Calculated properties

crystal  symmetry  theory  ΔE_f [eV atom⁻¹]
Ba2SrCa  P4mm  DFT (PBEsol)  0.02
ordered Cs₀.₇₅Rb₀.₂₅Te  No. 6  PET-OMAD-S (machine-learned potential)  -0.85
Sr₂GeAl₇  No. 115  DFT-LDA  -0.25
Hf3Ru2Au  P4/mmm  DFT (r2SCAN)  -0.71
Zr4RuPd  P4/mmm  DFT (PBEsol)  -0.45
SrLaSi₂  No. 26  DFT (PBEsol)  -0.61
ZnRh₃  No. 139  optPBE-vdW  -0.17
Hf₂MoPd  No. 123  DFT (PBEsol)  -0.45